Computed values

When a surface Al atom (bonded to 6 Al, and to 2 O of the adsorbate; 0.2 Å above the adsorbate-free surface's top heavy atom) beside reacted O3 (split into 3 × O (on Al)) on uncovered (111) face of aluminum (at a coverage of 0.91/nm²) is calculated with r²SCAN ΔSCF on r²SCAN+rVV10 geometries (remark: its lab check passed, but had no case like this; other products may be lower), the binding energy E_b of the aluminum 2p3/2 level with respect to the Fermi energy after calibration to one experimental line is 73.58 eV, the ΔE_B(Al 2p3/2) relative to the substrate line is 0.93 eV, the ΔBE_initial(Al 2p3/2) vs. substrate peak is 0.52 eV and the final-state (screening) contribution to the Al 2p3/2 binding energy shift from the substrate line is 0.41 eV.

We ran HSE06 ΔSCF on r²SCAN+rVV10 geometries on an Al atom (bonded to 3 C) of gaseous tris(tert-butyl)aluminium (Al(tBu)3) (isolated molecule) (remark: its lab check passed, but lacked some of these elements; its calibration, in a metal, may not carry over) and found that its Al 2p3/2 core-electron binding energy (CEBE) relative to vacuum after calibration to a single measured line is 78.65 eV.

When a surface Al atom (bonded to 3 O, and to Cl of the adsorbate; 0.2 Å above the adsorbate-free surface's top heavy atom) beside intact adsorbed Cl2 on bare, unpassivated (0001) surface of the α polymorph of Al₂O₃ (at a coverage of 0.73/nm²) is calculated with HSE06 ΔSCF on r²SCAN+rVV10 geometries (remark: its lab check passed, but had no case like this; its calibration, in a metal, may not carry over; at best metastable, as a reacted form is lower), the Al 2p3/2 XPS binding energy referred to the vacuum level of the surface before adsorption and calibrated to a single measured peak is 78.88 eV.

When a surface Al atom (bonded to 4 N, and to Al of the adsorbate; 1.1 Å below the adsorbate-free surface's top heavy atom) beside intact adsorbed AlCl3 on pristine AlN (101̄0) facet (at a coverage of 1.08/nm²) is calculated with PBEsol ΔSCF on r²SCAN+rVV10 geometries (remark: its lab check passed, but had no case like this; its calibration, in a metal, may not carry over; at best metastable, as a reacted form is lower), the Al 2p3/2 XPS binding energy referred to the vacuum level of the surface before adsorption and calibrated to a single measured peak is 77.53 eV.

We ran RPBE ΔSCF on r²SCAN+rVV10 geometries on an Al atom (bonded to 3 N, and to 3 Ru of the surface) of intact adsorbed Al(NMe2)3 on uncovered (0001) face of ruthenium (at a coverage of 0.99/nm²) (remark: its lab check passed, but had no case like this; its calibration, in a metal, may not carry over) and found that its binding energy E_b of the aluminum 2p3/2 level with respect to the Fermi energy after calibration to one experimental line is 73.36 eV.

We ran r²SCAN ΔSCF on r²SCAN+rVV10 geometries on a surface Al atom (bonded to 6 Ru and 2 Al, and to O of the adsorbate; 0.1 Å above the adsorbate-free surface's top heavy atom) beside intact adsorbed hexafluoroacetylacetone (enol) on bare RuAl(110) (coverage 1.00 per nm²) (remark: its lab check passed, but had no case like this; its calibration, in a metal, may not carry over) and found that its binding energy E_b of the aluminum 2p3/2 level with respect to the Fermi energy after calibration to one experimental line is 72.36 eV.

When an Al atom (bonded to 2 C and Cl, and to O of the surface) of intact adsorbed AlMe2Cl on clean a-InGaZnO₄ slab (at a coverage of 0.86/nm²) is calculated with r²SCAN ΔSCF on r²SCAN+rVV10 geometries (remark: its lab check passed, but had no case like this; one small patch, and a learned potential made the glass; its calibration, in a metal, may not carry over; at best metastable, as a reacted form is lower), the Al 2p3/2 XPS binding energy referred to the vacuum level of the surface before adsorption and calibrated to a single measured peak is 79.14 eV.

We ran HSE06 ΔSCF on r²SCAN+rVV10 geometries on an Al atom (in C4H10Al; bonded to 2 C, and to 2 Si of the surface) of reacted AlEt3 (split into C4H10Al (on Si) and C2H5 (on Si)) on p(2×2) asymmetric-dimer reconstruction of clean Si(100) (at a coverage of 0.85/nm²) (remark: its lab check passed, but had no case like this; its calibration, in a metal, may not carry over; other products may be lower) and found that its Al 2p3/2 XPS binding energy referred to the vacuum level of the surface before adsorption and calibrated to a single measured peak is 77.11 eV.

We ran HSE06 ΔSCF on r²SCAN+rVV10 geometries on an Al atom (in C6H20AlN3; bonded to 3 N, and to O of the surface) of reacted Al(NMe2)3 (turned into C6H20AlN3 (with H2 from the slab, on O)) on a-SiO₂ functionalized with OH at 4.1 groups/nm² (at a coverage of 0.69/nm²) (remark: its lab check passed, but had no case like this; one small patch, and a learned potential made the glass; the surface is metastable, as it has a lower form; its calibration, in a metal, may not carry over; other products may be lower) and found that its Al 2p3/2 XPS binding energy referred to the vacuum level of the surface before adsorption and calibrated to a single measured peak is 79.89 eV.

When a surface Al atom (bonded to 6 Ni and 4 Al, and to Cl of the adsorbate; level with the adsorbate-free surface's top heavy atom) beside adsorbed atomic Cl on bare NiAl(110) (coverage 1.08 per nm²) is calculated with RPBE ΔSCF on r²SCAN+rVV10 geometries (remark: its lab check passed, but had no case like this; its calibration, in a metal, may not carry over), the binding energy E_b of the aluminum 2p3/2 level with respect to the Fermi energy after calibration to one experimental line is 72.90 eV.

We ran r²SCAN ΔSCF on r²SCAN+rVV10 geometries on an Al atom (bonded to 3 C, and to N of the surface) of intact adsorbed AlMe3 on (0001) surface of β-Si₃N₄ with NH₂ and NH coverages of 6.0 and 6.0 nm⁻² (at a coverage of 0.67/nm²) (remark: its lab check passed, but had no case like this; its calibration, in a metal, may not carry over) and found that its Al 2p3/2 XPS binding energy referred to the vacuum level of the surface before adsorption and calibrated to a single measured peak is 76.01 eV.